Computed values

SO2 adsorbed on Si(100)-(2×1), with one H on each dimer atom, coverage 0.85 per nm², reacted: 1 of its O on 1 Si, its S on 1 Si, inserted into a surface bond, and in the surface 1 Si-Si bond opened
functional: rev-vdW-DF2//r2SCAN+rVV10
remark: not checked against measurements; other products may be lower
reactive adsorption energy from the gas (negative if exothermic): -0.77 eV

low-density non-crystalline InGaZnO4 (mass density 5.53 g/cm³), O atom (bonded to 1 In and 2 Zn; 3.51 Å from the defect) at an O vacancy (charge +2; the missing O was bonded to 1 Ga and 3 Zn; nearest metals Ga at 2.3 Å, Zn at 2.6 Å, Zn at 3.1 Å, Zn at 3.5 Å and Ga at 3.6 Å)
functional: HSE06 on r2SCAN geometries
remark: such values missed their lab check; a learned potential made the glass
quadrupole coupling C_Q of ¹⁷O: 3.78 MHz

clean Ru(0001), C atom (in C10H9Ru; bonded to H, 2 C and Ru, and to Ru of the surface; one of 2 alike) of the adsorbed product of the step RuCp2 → C10H9Ru* + H* (RuCp2 dissociates at a C-H bond of a ring), coverage 0.99 × 10¹⁴ cm⁻²
functional: PBEsol ΔSCF on r2SCAN+rVV10 geometries
remark: its lab check passed, but had no case like this; the product may have lower forms
core-level C 1s binding energy (from the Fermi level, calibrated to one measured line): 284.58 eV

zinc-blende indium monoantimonide, Hf incorporated on the In sublattice (HfIn), under the most favourable growth conditions for the dopant, Δμ_Hf = -0.89 eV and Δμ_In = 0 eV relative to the elemental phases
functional: r2SCAN+rVV10 with HSE06 band edges + a hydrogenic model with r2SCAN's band mass
remark: an unsure finite-size correction; not checked against measurements
formation energy with Fermi level at valence band top (charge 0): 1.74 eV

decomposition of surface-bound MoCl4 to surface-bound MoCl3 and Cl on Mo(110) already carrying 5.3 Cl adatoms per nm², lateral cell area: 1.12 nm²
functional: harmonic transition-state theory on optB88-vdW//rev-vdW-DF2
remark: the same calculation in rev-vdW-DF2 missed its lab check on clean surfaces' barriers; the layer rearranges into a higher form than its reference, and a lower one may exist; it may split as it lands; may be too fast, as any rise to the separated fragments isn't counted; further bonds break past the saddle
log10 of the forward rate constant in s⁻¹ (200 °C): 5.3
log10 of the forward rate constant in s⁻¹ (300 °C): 6.6
log10 of the forward rate constant in s⁻¹ (400 °C): 7.6

polar orthorhombic (Pca21) HfO2 with Sc on 18.8% of the cation sites and compensating vacancies on 4.69% of the O sites, 0 GPa, Hf26Sc6O61 quasirandom supercell, single configuration
functional: GGA-PBEsol
remark: not checked against measurements; the polar phase is strongly distorted; a more distorted form of the stress-free polar phase is lower
mean optical permittivity: 5.04

OH-terminated amorphous Al2O3 (7.2 OH nm⁻²), reaction C2H5O* + H* → EtOH at a full inhibitor layer of ethanol (bound by EtOH + OH* → C2H5O* + H2O; 5.4 per nm²), slab cell with a surface area of 1.11 nm²
functional: r2SCAN+rVV10
remark: one patch of a glass that a learned potential made; the slab has a lower form
H-O distance at the transition state (a bond that the reaction forms): 1.23 Å
O-H distance at the transition state (a bond that the reaction breaks): 1.20 Å
O-Al distance at the transition state (a bond that the reaction breaks): 1.93 Å
lower bound on the transition state's imaginary frequency: 829 cm-1
zero-point correction to the activation barrier: -0.10 eV

clean Ir(111), O atom (in CO; bonded to C) of reacted COS (split into CO (on Ir) and S (on Ir)), coverage 0.98 × 10¹⁴ cm⁻²
functional: PBEsol ΔSCF on r2SCAN+rVV10 geometries
remark: its lab check passed, but had no case like this; other products may be lower
core-level O 1s binding energy (from the Fermi level, calibrated to one measured line): 532.16 eV

baddeleyite-type hafnium(IV) oxide, Si incorporated on the Hf sublattice (SiHf)
functional: r²SCAN
unpaired electrons (charge -2): 0.0
local moment on the Si atom (charge +3, in its PAW sphere): -0.01 μB
local moment on the Si atom (charge -1, in its PAW sphere): 0.35 μB

SiO2 on Si0.75Ge0.25(001) strained to Si, Si dangling bond (backed by two Si and one Ge, a model of the Pb1 centre) near the interface, 1.0 Å into the Si0.75Ge0.25 from interface 1, total charge +1, reaction: Si-H → bare Si + H in a nearby bond
functional: HSE
remark: one path at one site in one model; this method missed its lab check
reverse barrier: 0.58 eV

zinc-blende SiGe [F-43m], vacancy of Si, an ordered alloy, charge +1, spin 1/2, about C3v symmetry, nucleus: Si with 4 Ge at 2.40 to 2.43 Å, 5.95 Å from the atom with the most spin, mean of 3 alike
functional: DD-PBE0 on HSE06 geometries
remark: sensitive to the k-mesh
net spin on the atom (in its Voronoi cell): 0.022 electrons

non-crystalline In–Ga–Zn oxide with [In]:[Ga]:[Zn] = 1:3:2, Ga atom (bonded to 5 O; 3.05 Å from the defect) at interstitial H (charge -1; as a hydroxyl; nearest metals Zn at 2.4 Å, In at 2.7 Å, In at 2.8 Å, Ga at 2.8 Å and Ga at 3.0 Å)
functional: r²SCAN
remark: not checked against measurements; a learned potential made the glass; it may ionize in a larger cell; metals trap two of the electrons, and in HSE06 such forms are almost never as stable as charge +1; without the cell's charged background, about 0.2 eV higher per unit of positive charge; with the core hole its sign may differ
initial-state Ga 1s binding-energy shift (relative to its element's mean in the defect-free film): -0.19 eV
initial-state Ga 1s binding-energy shift (relative to the same atom without the defect): 0.01 eV